Calculated properties

Compound  Space group  System  Method  Remark  Formation energy [eV]
Tl3Pm2ErTe6  C2/m  neutral Te vacancy, site 8j at 0.23 0.34 0.72, Te-rich  r2SCAN+rVV10  -  3.9
Mn2Co3Al  Cmmm, No. 65  neutral aluminum vacancy defect, Al-rich  r²SCAN  ends as Co on Al's site beside a vacancy of Co  2.8
Na4PuO4(OH)3·2H2O  P-1  neutral Na vacancy, site 2i at 0.45 0.16 0.92, Na-rich  r²SCAN  -  4.8
Y2Pd2In  P4/mbm, No. 127  neutral yttrium vacancy defect, Y-rich  r²SCAN  -  3.3
ordered Sn0.125Ge0.875Te  R3m, No. 160  neutral tin vacancy defect, Sn-rich  r2SCAN+rVV10  -  0.3
ScB4  P4/mbm  neutral Sc vacancy, Sc-rich  r²SCAN  -  4.0
Fe2BP3O12  P63/m, No. 176  neutral boron vacancy defect, B-rich  r2SCAN+U  -  10.4
Bi2O(SO4)2  P-1, No. 2  neutral bismuth vacancy defect, 2i, frac. coords. 0.32 0.7 0.63, μ_Bi at the Bi-rich limit  r²SCAN  -  7.1
MgZnPdF6  P-31c  neutral Zn vacancy, Zn-rich  r²SCAN  -  6.2
Ba3Al2Ge2  Immm, No. 71  neutral germanium vacancy defect, Ge-rich  r²SCAN  -  2.8
yttrium ruthenate pyrochlore  -  neutral oxygen vacancy defect, 48f (0.41, 0.12, 0.12), under oxygen-rich growth conditions  r²SCAN  -  4.1
TaVO5  Pnma, No. 62  neutral oxygen vacancy defect, lattice site 4a (0 0 0), μ_O at the O-rich limit  r²SCAN  -  4.5
Rh2Si  Pnma, No. 62  neutral silicon vacancy defect, Si-rich  r²SCAN  -  3.6
EuMoO4F  P21/c  neutral Mo vacancy, Mo-rich  r²SCAN  -  8.9
Ca3NbN3  Cmcm, No. 63  neutral niobium vacancy defect, Nb-rich  r²SCAN  -  6.1
Heusler Co2MnSi  -  neutral silicon vacancy defect, Si-rich  r²SCAN  ends as Co on Si's site beside a vacancy of Co  3.4
stannite-type Cu2ZnSiTe4  -  neutral zinc vacancy defect, Zn-rich  r2SCAN+rVV10  -  1.0
Cs3CeHo2Te6  C2/m  neutral Te vacancy, site 4i at 0.22 0 0.69, Te-rich  r2SCAN+rVV10  -  4.3
Ba2Mg3F10  C2/m, No. 12  neutral magnesium vacancy defect, 4i, frac. coords. 0.32 0 0.98, μ_Mg at the Mg-rich limit  r²SCAN  -  13.3
manganese monogermanide  P213, No. 198  neutral germanium vacancy defect, Ge-rich  r²SCAN  -  0.7
monoclinic sodium dodecaborate  -  neutral boron vacancy defect, lattice site 4e, (x, y, z) = (0.26, 0.6, 0.43), at the B-rich chemical potential  r²SCAN  -  3.9
In2AsSe  R-3m, No. 166  neutral arsenic vacancy defect, As-rich  r²SCAN  -  1.7
half-Heusler ScAuSn  F-43m, No. 216  neutral gold vacancy defect, Au-rich  r²SCAN  -  2.1
Ba3Sr4O7  Immm  neutral Ba vacancy, site 4i at 0 0 0.15, Ba-rich  r²SCAN  -  7.0
C54 titanium disilicide  Fddd, No. 70  neutral silicon vacancy defect, Si-rich  r²SCAN  -  2.5
Ta4NbC4  I4/m, No. 87  neutral carbon vacancy defect, C-rich  r²SCAN  -  1.5
Sm3DyHo4  Pmn21, No. 31  neutral dysprosium vacancy defect, Dy-rich  r²SCAN  -  2.0
AgCd2AlSe4  I-42m, No. 121  neutral silver vacancy defect, Ag-rich  r2SCAN+rVV10  -  1.0
BaAg2SnS4  I222, No. 23  neutral tin vacancy defect, Sn-rich  r²SCAN  -  3.2
monoclinic Ba2BiTaO6  -  neutral bismuth vacancy defect, Bi-rich  r²SCAN  -  3.2
SrMgSi  Pnma  neutral Si vacancy, Si-rich  r²SCAN  -  2.5
zinc-blende GaSb  F-43m  neutral Ga vacancy, Ga-rich  r2SCAN+rVV10  -  2.0